When a T-phase (P42/nmc) Hf0.5Zr0.5O2 (101) film with 6 layers of metal ions and vacuum on both sides (indexed on a 3.6 × 3.6 × 5.2 Å cell, Hf and Zr in alternate planes, bare, doped with 1 N for O and 1 F for O per 45 Å² cell, dopants in the middle layers) is calculated with r²SCAN+rVV10 (remark: not checked against measurements; the doped film is only metastable; the k-mesh can miss a band edge), the ionisation energy (face with the higher vacuum level) is 7.14 eV, the ionisation energy (face with the lower vacuum level) is 6.98 eV, the electron affinity (face with the higher vacuum level) is 2.82 eV, the electron affinity (face with the lower vacuum level) is 2.66 eV and the calculated band gap (counting any surface states) is 4.32 eV. When an M-phase (P21/c) ZrO2 (010) film with 5 layers of metal ions and vacuum on both sides (zero adsorbate coverage) is calculated with r²SCAN+rVV10 (remark: not checked against measurements; the k-mesh can miss a band edge), the ionisation energy (mean of both faces) is 8.04 eV and the electron affinity (mean of both faces) is 4.45 eV. When a T-phase (P42/nmc) Hf0.5Zr0.5O2 (101) film with 6 layers of metal ions and vacuum on both sides (orientation referred to a 3.6 × 3.6 × 5.2 Å cell, alternate Hf and Zr planes, clean slab, 2 Nd replacing Hf and 1 O vacancy per 45 Å² lateral cell, dopants in the second cation plane) is calculated with one-shot HSE06 on r²SCAN+rVV10 orbitals and geometries (remark: not checked against measurements; the doped film is only metastable; the k-mesh can miss a band edge; 4f levels left out), the ionisation energy (face near the dopants) is 6.59 eV, the ionisation energy (far face) is 7.90 eV, the electron affinity (face near the dopants) is 1.60 eV, the electron affinity (far face) is 2.90 eV and the calculated band gap (counting any surface states) is 5.00 eV. When a free-standing (010) slab of nonpolar orthorhombic (Pbcn) HfO2 with 6 cation layers (Miller indices referred to a 4.9 × 5.7 × 5.2 Å cell, 2 H2O adsorbed per 25 Å² surface cell on each side) is calculated with HSE06 on r²SCAN+rVV10 geometries (remark: this method missed its lab check; it may have no barrier to the lower form; sensitive to the arrangement of H; only metastable; the k-mesh can miss a band edge), the ionisation energy (from the bulk band edge, face with the higher vacuum level) is 7.51 eV and the ionisation energy (from the bulk band edge, face with the lower vacuum level) is 7.48 eV. We ran r²SCAN+rVV10 on a free-standing (010) film of 6 cation layers cut from brookite (Pbca) TiO2 (indexed on a 9.2 × 5.4 × 5.1 Å cell, with 2 H2O taken up on each face per 47 Å² cell) (remark: not checked against measurements; sensitive to the arrangement of H; the k-mesh can miss a band edge) and found that its ionisation energy (mean of both faces) is 7.22 eV, its electron affinity (mean of both faces) is 4.18 eV and its calculated band gap (counting any surface states) is 3.04 eV.